Calculated properties

oxygen vacancy in low-density amorphous InGaZnO4 (5.53 g/cm³) (N = 168 atoms, sample 6) was studied in DD-PBE0 + transition-state theory with r²SCAN prefactors (remark: a learned potential made the glass; not checked against measurements), where its log₁₀(D / cm² s⁻¹) at 100 °C for EF = E_CBM, including trapping at q = 0 equals -32.4, its log₁₀(D / cm² s⁻¹) at 200 °C for EF = E_CBM, including trapping at q = 0 equals -25.3, its log₁₀(D / cm² s⁻¹) at 300 °C for EF = E_CBM, including trapping at q = 0 equals -20.7 and its log₁₀(D / cm² s⁻¹) at 400 °C for EF = E_CBM, including trapping at q = 0 equals -17.4.